Computed values

When V_Si near the interface of a pseudomorphic Si₀.₅Ge₀.₅ epilayer on Si(001) (0.7 Å from interface 1 on the Si₀.₅Ge₀.₅ side, at a site with 2 Ge and 2 Si nearest neighbours) is calculated with HSE06 (remark: one site in one model; this method missed its lab check), the defect level above the Si₀.₅Ge₀.₅ VBM for a change of charge from 0 to -1 with atoms frozen in the initial-state geometry is 0.43 eV, the ionic relaxation energy in charge state -1 after a vertical transition from charge state 0 is 0.16 eV, the defect level above the Si₀.₅Ge₀.₅ VBM for a change of charge from -1 to 0 with atoms frozen in the initial-state geometry is 0.13 eV, the ionic relaxation energy in charge state 0 after a vertical transition from charge state -1 is 0.15 eV and the configuration-coordinate difference ΔQ between the 0 and -1 charge states is 2.9 amu^½ Å.